We ran r²SCAN on Ir3Co(100) surface (Imm2) (6.7 Å thick layer) (remark: doubtful: it includes the strain energy of another functional's geometry) and found that its γ_surf is 3.04 J/m². When Cd2HgSSe2(11-20) surface (P3m1) (6.4 Å thick layer) is calculated with r2SCAN+SOC (remark: doubtful: it includes the strain energy of another functional's geometry), the γ_surf is 0.35 J/m². When the (010) surface of BaIr2Sn2 (Fddd) (8.6 Å film) is calculated with r²SCAN, the γ_surf is 1.06 J/m². When Ti2PBi(11-20) surface (P6_3/mmc) (3.6 Å thick layer) is calculated with HSE06 (remark: doubtful: it includes the strain energy of another functional's geometry), the γ_surf is 1.00 J/m². When Ba3Au4Cu2(010) surface (C2/m) (6.9 Å thick layer) is calculated with r²SCAN, the γ_surf is 0.73 J/m². When the (100) surface of CaNiAgGe (P4/nmm) (9.8 Å film) is calculated with HSE06 (remark: doubtful: it includes the strain energy of another functional's geometry), the γ_surf is 0.73 J/m². When Ta2VSi2(100) surface (P4/mbm) (6.4 Å thick layer) is calculated with r²SCAN, the γ_surf is 2.83 J/m². When GaAl3BAs5(100) surface (Imm2) (7.7 Å thick layer) is calculated with PET-OMat-S (machine-learned potential), the γ_surf is 0.63 J/m². When Ir3Cu2(10-11) surface (R-3m) (4.6 Å thick layer) is calculated with CHGNet 0.3.0 (machine-learned potential) (remark: doubtful: the cells may differ in a second way, such as a distortion that only some of them made, so their differences needn't come from the stated change), the γ_surf is 1.71 J/m². We ran r²SCAN on the (100) surface of PdZn3 (I4/mmm) (5.7 Å film) and found that its γ_surf is 1.32 J/m². When HfNb2TiO8(010) surface (Cmm2) (10.1 Å thick layer) is calculated with r²SCAN (remark: doubtful: the cells may differ in a second way, such as a distortion that only some of them made, so their differences needn't come from the stated change), the γ_surf is 0.88 J/m². We ran r²SCAN on Na2PdSe2(100) surface (Cmc2_1) (5.5 Å thick layer) and found that its γ_surf is 0.88 J/m².